Within r2SCAN meta-GGA, Ge at infinite dilution in C4 Ta3 Zr1 (I4/mmm) is found to have a solution energy of Ge on the C site of 3.56 eV, a solution energy of Ge on the C site at saturation of 3.57 eV and a relaxation volume of Ge on the C site of 13.0 Å³.